Simulation summary

Crystal; Symmetry; Case; Theory; Remark; Result
Si₃N₄; -; primary knock-on silicon atom, β-Si3N4 structure, bonded to 4 N, 182-atom cell at 0 K, kicked along [-0.23 -0.31 0.54 1], 41° from pointing at a bonded neighbour, on a line that passes 0.8 Å from the N atom 3.8 Å ahead, one trajectory after a recoil of 56.3 eV; r2SCAN molecular dynamics; -; "primary knock-on atom (PKA) kinetic energy E_k at a simulation time of 36.22 fs 1.71 eV; primary knock-on atom (PKA) kinetic energy E_k at a simulation time of 56.3 fs 0.70 eV; primary knock-on atom (PKA) kinetic energy E_k at a simulation time of 83.27 fs 1.04 eV; primary knock-on atom (PKA) kinetic energy E_k at a simulation time of 124.15 fs 0.51 eV; primary knock-on atom (PKA) kinetic energy E_k at a simulation time of 184.66 fs 1.01 eV; primary knock-on atom (PKA) kinetic energy E_k at a simulation time of 277.88 fs 0.15 eV"
HfO₂; -; primary knock-on oxygen atom, monoclinic baddeleyite structure, axes a < b < c, β = 99°, bonded to 4 Hf, 192-atom cell at 0 K, kicked about 3° off [001], 50° from pointing at a bonded neighbour, on a line that passes 0.2 Å from the O atom 2.6 Å ahead, one trajectory after a recoil of 20.6 eV; r2SCAN molecular dynamics; may be off, as a trajectory didn't conserve energy well; "primary knock-on atom (PKA) kinetic energy E_k at a simulation time of 314.03 fs 0.02 eV; primary knock-on atom (PKA) kinetic energy E_k at a simulation time of 467.78 fs 0.10 eV; primary knock-on atom (PKA) kinetic energy E_k at a simulation time of 704.02 fs 0.06 eV"
Si; Fd-3m; recoiling Si atom, bonded to 4 Si, 144-atom cell at 0 K, kicked along [0.03 -1 0.37], 43° from pointing at a bonded neighbour, on a line that passes 1.2 Å from the Si atom 4.3 Å ahead, one trajectory after a recoil of 15.7 eV; r2SCAN molecular dynamics; -; "primary knock-on atom (PKA) kinetic energy E_k at a simulation time of 36.55 fs 2.23 eV; primary knock-on atom (PKA) kinetic energy E_k at a simulation time of 55.32 fs 0.11 eV; primary knock-on atom (PKA) kinetic energy E_k at a simulation time of 83.66 fs 0.04 eV"